Simulation summary

## low-density a-InGaZnO4 model with ρ = 5.24 g·cm⁻³, In atom (bonded to 5 O; 3.52 Å from the defect) at an O vacancy holding two H (charge +2; as one H on metal and a hydroxyl; the missing O was bonded to 2 Ga and 1 Zn; nearest metals Ga at 1.8 Å, Zn at 2.0 Å, Ga at 2.7 Å, Zn at 3.1 Å and Zn at 3.6 Å)
r2SCAN meta-GGA results
remark: not checked against measurements; a learned potential made the glass; without the cell's charged background, about 0.2 eV higher per unit of positive charge; with the core hole its sign may differ
initial-state contribution to the In 1s binding energy shift from the average over In atoms in the defect-free film: -0.09 eV
In 1s binding energy shift without final-state effects, relative to the same atom in the absence of the defect: 0.08 eV